Simulation summary

According to vdW-DF-C09, Cu$_{2}$NiPt in P4/mmm (fixed NiCu$_{2}$In cell) has a magnetic moment per atom of 0.08 μB per atom.
At the DFT-PBEsol level, FeOSc$_{3}$ in Pm$\bar{3}$m ((111) in-plane biaxial strain of -1.5%) shows a magnetic moment per atom of 0.23 μB per atom.
In the lab, F6NiPt (R-3) shows a saturation moment per atom of 0.136 μB (LiSbF6 type, 4.2 K, magnetization vs 1/H). At the optPBE-vdW level, F$_{6}$NiPt in R$\bar{3}$ shows a magnetic moment per atom of 0.25 μB per atom.
At the TASK level, F$_{6}$Li$_{2}$MoNa in R$\bar{3}$ shows a magnetic moment per atom of 0.30 μB per atom.